Calculated properties

According to r2SCAN+U, Fe5O8 [C2/m] has a mean electron mass of 2.30 electron masses. At the r2SCAN meta-GGA level, the potassium scandium sulfide KScS4 [P4/nbm, no. 125] shows a mean electron mass of 0.86 electron masses. According to r2SCAN+U+rVV10, the sodium silver chromium bromide NaAg2CrBr6 [R3, no. 146] has a mean electron mass of 3.20 electron masses. According to r2SCAN+U, the cobalt scandium oxide Co2Sc2O7 [I41/a, no. 88] has a mean electron mass of 1.00 electron masses. According to r2SCAN+U, the sodium lithium chromium fluoride NaLi2CrF6 [R3, no. 146] has a mean electron mass of 21.00 electron masses. At the r2SCAN+rVV10 level, LiN4H12B [Pca21, no. 29] shows a mean electron mass of 2.00 electron masses. According to r2SCAN meta-GGA, the tin tungsten oxide SnWO4 [P2/c, no. 13] has a mean electron mass of 2.50 electron masses. According to r2SCAN+rVV10, the barium beryllium chloride BaBeCl4 [P21/m, no. 11] has a mean electron mass of 2.00 electron masses.